DFT results

PET-MAD-S 1.6 (machine-learned potential) predicts that CaMg2As2 [P-3m1, trigonal] has an average lattice thermal conductivity at room temperature of 6.651 W/mK, a κ_lat ⊥ c at room temperature of 7.259 W/mK, a lattice contribution to the c-axis thermal conductivity at room temperature of 5.435 W/mK and an isotropic average of the lattice thermal conductivity tensor at room temperature in the absence of isotopic disorder of 6.745 W/mK.